Calculated properties

the YTi$_2$Ga$_2$ (100) surface in I4/mmm (film thickness 4.0 Å) was studied in LDA, where its magnetic moment equals 0.44 μB per atom.
Co$_4$Ru$_2$NiPdCu$_6$ in Amm2 was studied in r2SCAN+rVV10, where its magnetic moment equals 0.62 μB per atom.